Computed values

crystal, symmetry, system, functional, remark, result
rhombohedral aluminium carbide, -, "Al on the C site (Al(C)), position 3a, x/a = 0, y/b = 0, z/c = 0", r²SCAN with HSE06 band edges, further charges may be stable, 300 K emission peak width (FWHM) for capture of a VBM hole by the -1 charge state 0.45 eV
Na2Cu2ZrS4, C2/m, "Na vacancy, in the growth that favours it most", r²SCAN with HSE06 band edges, further charges may be stable, ΔE_f(q = -1) with the Fermi energy at the VBM 0.67 eV